- CaV3Sb4 in Fmmm, W substituting for V (site 1 of 2), 1 in 12: DFT (PBEsol) density of states within about 0.4 eV of the Fermi energy 0.775 states/eV per atom